First-principles data

Crystal	Case	Method	Average interatomic distance in the bonds that stretch [Å]
α-cristobalite SiO2(101) with 4.9 single silanols per nm²	band of the antisymmetric C-H stretch of CH3 bonded to Si (6 modes per cell) at the reacting site before the step O-SiMe3* + ZnEt2 → O-ZnEt* + SiMe3Et (earlier: SiMe3(NMe2) binds at O-H and loses NMe2 as HNMe2), 1.6 nm² cell	GGA-PBEsol	1.104